DFT results

| crystal | system | theory | average volume per atom [Å^3/atom] |
|---|---|---|---|
| A15 Cr₃Ge | (001)-plane biaxial strain: -2% | HSE06 | 11.2 |